Simulation summary

Calculations on a sheet of InS (+1.6% uniaxial strain in its plane, at right angles to a shortest lattice vector, other dimensions held) with GGA-PBE yield a strain energy per atom of 1.065 meV per atom and a uniaxial stress as force per unit width (positive for tension) of 0.909 N/m.